Calculated properties

With DFT-r2SCAN, we obtain for rhombohedral La2Co7 a volume of 15.4 Å³ per atom.